First-principles data

According to DFT (r2SCAN), a Ga atom (bonded to 4 O; 3.53 Å from the defect) at an O vacancy (charge +2; the missing O was bonded to 2 In, 1 Ga and 1 Zn; nearest metals In at 2.3 Å, Zn at 2.5 Å, In at 3.0 Å, Ga at 3.3 Å and Ga at 3.4 Å) in a-InGaZnO4 cooled at a rate of 270 × 10¹² K/s (remark: not checked against measurements; a learned potential made the glass; includes a lasting rearrangement of the glass; without the cell's charged background, about 0.2 eV higher per unit of positive charge; with the core hole its sign may differ) has a Ga 1s XPS binding energy shift (initial-state approximation) referenced to the mean of all Ga sites in the defect-free film of 0.07 eV and an initial-state ΔBE(Ga 1s) vs. the same atom without the defect of -0.03 eV.